Computed values

1. Ru(CO)3 + I⁺ + 2e⁻ channel in the electron ionization of gas-phase RuI(CO)3: CCSD(T)//ωB97X-D3(BJ) (remark: not checked against measurements; includes a large, rough spin-orbit shift) thermochemical threshold energy at 0 K 12.66 eV
2. O vacancy at the 180° domain wall on (100) in polar orthorhombic (Pca2₁) ZrO2, tetragonal motif maintained across the boundary, polar layers not offset, defect with charge +2 at (0.25, 0.75, 0.25) in the paraelectric parent cell, O site in 3-fold coordination, 51 Å² of boundary per defect: r2SCAN on r2SCAN+rVV10 geometries (remark: not checked against measurements; the defect changes its form as the wall passes; uncorrected for its images' field, which can attract the wall) size of its energy difference between the two domains 0.010 eV
3. rutile TiO2 with 2 Hf for Ti in 8 formula units, one quasi-random cell, stress-free, space group P1, the ideal rutile cell's axes a ≤ b, single domain at 0 K and fixed strain: r2SCAN+rVV10 with PBEsol's Born charges and ε∞ (remark: this method missed its lab check; the cell is polar, so this may be a frozen ferroelectric's response; undoped rutile TiO2 comes out much too soft) mean static permittivity 96.6, static permittivity along a 93.3, static permittivity along b 102, static permittivity along c 94.1
4. bare W(110), reaction FC6H4NH2 → C6H5FN* + H* (by C-H scission), 1.13 nm² cell: rev-vdW-DF2//r2SCAN+rVV10 (remark: r2SCAN+rVV10 missed its lab check on barriers) activation barrier (from the adsorbed state) 0.87 eV, transition-state energy (relative to the separated reactants) -2.19 eV
5. V_O defect in amorphous In-Ga-Zn oxide, In/Ga/Zn = 3/1/2, Δμ = 0 relative to ½O2, EF = CBM, sample 6 with 168 atoms: DD-PBE0 (remark: a learned potential made the glass; not checked against measurements) formation energy at the most stable site (charge +2) 2.34 eV
6. ordered Hf0.5Zr0.5O2 (space group P2_1), interstitial boron, ordered alloy: r2SCAN with HSE06 band edges (remark: a lower state may be missing; such peaks were too low in GaN) emission peak if radiative (hole capture at charge +1) 2.36 eV
7. Ga-Zn-O in the amorphous phase (Ga:Zn at. ratio 5:1), Ga atom (bonded to 5 O at 1.90 to 2.00 Å), pristine structure from quench run 1: r2SCAN with semicore states (remark: such values missed their lab check; a learned potential made the glass; the sign means little, as η is near 1) quadrupole coupling C_Q of ⁷¹Ga 16.8 MHz
8. gaseous Mn(MeCp), name: (methylcyclopentadienyl)manganese: PBE0-D3(BJ)//ωB97X-D3(BJ) (remark: not checked against measurements) vertical electron affinity 0.31 eV, adiabatic electron affinity 0.52 eV, anion vertical detachment energy 1.02 eV
9. In-Ga-Zn oxide (amorphous, 1:1:2 metal atomic ratio), O atom (bonded to 1 In and 3 Zn; 2.70 Å from the defect) at an O vacancy (charge +2; the missing O was bonded to 2 In and 2 Zn; nearest metals Zn at 2.1 Å, In at 2.1 Å, In at 2.5 Å, Zn at 2.7 Å and Zn at 3.3 Å): LAK on r2SCAN geometries (remark: such values missed their lab check; a learned potential made the glass) quadrupole coupling C_Q of ¹⁷O -1.88 MHz
10. electron-impact dissociative attachment of MoClI gas forming MoI and Cl⁻: CCSD(T)//ωB97X-D3(BJ) (remark: not checked against measurements) thermochemical threshold energy at 0 K 0.30 eV
11. 4-atom Sn nanocluster on adsorbate-free beta-Mo2N(001), lowest-energy isomer identified, without surface reaction: GGA-PBEsol (remark: the same calculation in r2SCAN+rVV10 missed its lab check) binding energy per atom against isolated adatoms (positive if bound) -0.13 eV, energy to detach one atom as an isolated adatom -0.02 eV, energy to split into adsorbed clusters of 2 and 2 atoms 0.79 eV
12. aqueous conversion of [TiOF(OH)3]²⁻ (distorted square pyramidal, singlet) to [TiF(OH)5]²⁻ (octahedral, singlet), stoichiometry completed with H₂O(l): PBE0-D3(BJ)/SMD//B3LYP-D4 with no outer waters (remark: not checked against measurements) standard Gibbs energy change at 25 °C 26.1 kJ/mol
13. L12 ScIr3 (space group Pm-3m), r2SCAN structure: LAK + Boltzmann transport with a constant mean free path (remark: the same calculation in r2SCAN missed its lab check) apparent carrier density from the size of the mean Hall coefficient at 295 K 11.4 ×10²² cm⁻³, Hall mobility at 295 K per nm of mean free path 0.868 cm²/(V s)
14. beta-Ga2O3 (space group C2/m), Ca on Ga's site, on the 4i site with 6 O neighbours at a mean 2.00 Å: HSE (remark: a lower state may be missing; not checked against measurements) zero phonon line (electron capture at charge 0) 3.49 eV, relaxation energy (electron capture at charge 0) 1.24 eV, mean phonon energy (electron capture at charge 0) 58 meV, lower bound on the Huang Rhys factor (electron capture at charge 0) 21.4, classical barrier to nonradiative capture (electron capture at charge 0) 1.03 eV, emission peak if radiative (electron capture at charge 0) 2.26 eV
15. surface reaction SiHCH3_ads → CH3_ads + SiH_ads on tetragonal MoSi2(112), Si termination: harmonic transition-state theory on RPBE//rev-vdW-DF2 (remark: the surface itself rearranges) log10 of the backward rate constant in s⁻¹ (300 °C, per site at unit coverages) 0.5
16. gaseous MoOI2⁻, doublet, anion of: diiodooxomolybdenum: ωB97X-D3(BJ) harmonic wavenumber (mode 1 of 6 in ascending order) 50 cm-1, harmonic wavenumber (mode 2 of 6 in ascending order) 106 cm-1, harmonic wavenumber (mode 3 of 6 in ascending order) 156 cm-1, harmonic wavenumber (mode 4 of 6 in ascending order) 175 cm-1, harmonic wavenumber (mode 5 of 6 in ascending order) 277 cm-1, harmonic wavenumber (mode 6 of 6 in ascending order) 1076 cm-1
17. wurtzite AlN with In on 16.7% of the cation sites and Y on 16.7% of the cation sites, stress-free, one quasi-random Al32In8Y8N48 cell, single domain: GGA-PBEsol (remark: not checked against measurements) piezoelectric constant e33 1.69 C/m², piezoelectric constant e31 -0.67 C/m², piezoelectric constant e15 -0.43 C/m², piezoelectric constant e31,f of a clamped film -1.41 C/m²
18. In-Ga-Zn oxide (amorphous, 10:1:1 metal atomic ratio), O atom (neighbours Ga at 1.83 Å (which has 4 O), In at 2.11 Å (5 O), In at 2.14 Å (6 O)), quenched structure 4, no defects, broadening of 1 eV, energy axis shifted so the ZnO peak matches experiment: r2SCAN with half a core hole (remark: such values missed their lab check; a learned potential made the glass) onset of the O K-edge absorption (where the cross-section reaches 0.25 Mb) 531.74 eV, centroid of the O K-edge absorption (over 528 to 548 eV) 538.63 eV, peak energy of the O K-edge absorption (1st of 3 peaks) 534.2 eV, peak energy of the O K-edge absorption (2nd of 3 peaks) 536.7 eV, peak energy of the O K-edge absorption (3rd of 3 peaks) 539.8 eV
19. amorphous Al2O3 with 7.2×10¹⁴ OH/cm², Mo(CO)6 adsorbed on a full inhibitor layer of acetic acid (bound by AcOH + OH* → C2H3O2* + H2O; 5.4 per nm²), cell footprint 1.11 nm², gas pressure set to 10 Pa: transition-state theory on HSE06-D3(BJ)//r2SCAN+rVV10 (remark: not checked against measurements; one patch of a glass that a learned potential made; the reference layer relaxed to a lower form; the slab has a lower form; with estimated vibrations) log10 of the equilibrium fractional coverage by the intact molecule, ignoring reactions (250 °C) -8.1
20. isolated neutral As–Ta atom pair, lowest-energy state found, classical scattering from the repulsive branch, Ta incident on As at rest, as a function of laboratory energy: scalar-relativistic r2SCAN (remark: not checked against measurements) nuclear stopping cross section (at 342 eV) 660 eV Å², nuclear stopping cross section (at 1025 eV) 1270 eV Å², nuclear stopping cross section (at 3415 eV) 2380 eV Å², nuclear stopping cross section (at 10245 eV) 4020 eV Å²
21. zirconium trialuminide (space group I4/mmm), zirconium atoms randomly occupying aluminum lattice sites, tetragonal D0_23, overall defect site fraction 12.0/100, or 16% on the aluminum sublattice: LDA on PBEsol geometries density of states at the Fermi level 0.54 states/(eV atom)
22. aqueous scission of the silicon–nitrogen bond in Si(NH2)3-N(CH3)SiH3 (a molecular model for SiCN) by HF in the presence of H3O⁺, microsolvated by 3 additional H2O, c(preassociated etchant) = 1 mol/L, associative path: ωB97M-V/SMD//B3LYP-D4 (remark: this method missed its lab check; the change with temperature is unreliable; probably overstates the barrier, as another protonated group would leave first; a lower path may exist; ωB97M-V's Si-N barriers are far below those from measured etch rates) Gibbs energy barrier at 80 °C (largest rise from the reactants or any minimum reached first) 41.4 kJ/mol, log10 of the Eyring rate per bond in s⁻¹ (80 °C, 1 mol/L of preassociated etchant) 6.7
23. Rh self-diffusion along the coincidence interface of Rh(111) with N-terminated wurtzite AlN(000-1), matched at 4:3 surface cells, rotated by 30°, AlN strained by -0.1% and -0.1%: r²SCAN (remark: this method missed its lab check; an idealized interface; may depend on the cell's width) activation energy including any defect formation (along [-101]) 2.07 eV, activation energy including any defect formation (along [1-21]) 2.07 eV, activation energy in the easiest direction minus the bulk's -1.63 eV
24. hydroxylated monoclinic HfO2(-111), with 2.3 terminal OH and 2.3 bridging OH per nm², surface O atom (bonded to Hf, and to Zr of the adsorbate; accepting an H bond from O; level with the adsorbate-free surface's top heavy atom) beside the adsorbed product of the step O-H* + Zr(NMe2)4 → O-Zr(NMe2)3* + HNMe2, coverage 0.76 per nm²: r2SCAN on r2SCAN+rVV10 geometries (remark: the product may have lower forms) Bader charge of O (ground state) -1.25 e, Bader charge of O (with the core hole, counting its charge) -0.77 e
25. BN (space group F-43m), interstitial C, with the pure elements as reservoirs: HSE (remark: a lower state may be missing; not checked against measurements) formation energy with Fermi level in mid gap 10.73 eV, most stable charge with Fermi level in mid gap 0.00 e, formation energy with Fermi level at valence band top (charge +2) 7.26 eV, formation energy with Fermi level at valence band top (charge +1) 8.34 eV, formation energy with Fermi level at valence band top (charge 0) 10.73 eV, formation energy with Fermi level at valence band top (charge -1) 14.87 eV
26. the reaction NO* → N* + O* on Al-terminated Al3Ta(110): rev-vdW-DF2 (remark: this method missed its lab check) activation barrier from the adsorbed reactant 0.22 eV
27. Si dangling bond back-bonded to three C atoms near the SiO2/4H-SiC(1-100) interface, 0.3 Å into the 4H-SiC from interface 2, total charge 0, reaction: Si• + H2 → Si-H + H: r²SCAN (remark: one path at one site in one model; a doubtful saddle; no saddle lies above both ends; the same calculation in HSE06 missed its lab check) forward barrier 0.75 eV
28. amorphous SiO2 with 4.1 OH per nm², Cl atom (in Cl2Ta; bonded to Ta) of the adsorbed product of the step O-H* + (O)2TaCl3* → (O)3TaCl2* + HCl (earlier: TaCl5 binds at O-H and loses Cl as HCl, then the grafted group loses Cl as HCl to another O-H), coverage 0.69 per nm²: r2SCAN+rVV10 (remark: one small patch, and a learned potential made the glass; the surface is metastable, as it has a lower form; the product may have lower forms) bond length Cl-Ta 2.26 Å, height above the adsorbate-free surface's top heavy atom 2.4 Å
29. the reaction CH2C* → CHC* + H* on Al/Co-terminated CoAl(110): r2SCAN+rVV10//rev-vdW-DF2 (remark: not checked against measurements; the slab's lower magnetic state isn't used) reaction energy (each species adsorbed separately) -0.06 eV
30. Ta at the Σ9 (114)[1-10] symmetric tilt grain boundary in bcc Mo, substituting for Mo 2.1 Å from the boundary plane, one solute atom per 0.84 nm²: r²SCAN (remark: this method missed its lab check) segregation energy from a substitutional site in bulk Mo (negative if bound) 0.12 eV
31. polar orthorhombic (Pca2_1) ZrO2, Ge on 6.25% of cation sites, uncompensated O vacancies on 3.12% of O sites, mechanically free, single Zr30Ge2O62 SQS, monodomain, long axis as 1, polarization as 3, sign of P taken from the fluorite reference: DFT-LDA (remark: not checked against measurements; functionals disagree widely) piezoelectric constant d33 -7.7 pm/V, piezoelectric constant d33,f of a clamped film (along c) -9.96 pm/V
32. carbon-depositing step CCHCC* → CCHC* + C* on the (211) face of rhodium: optB88-vdW//rev-vdW-DF2 (remark: not checked against measurements) reaction energy (each species adsorbed separately) -0.57 eV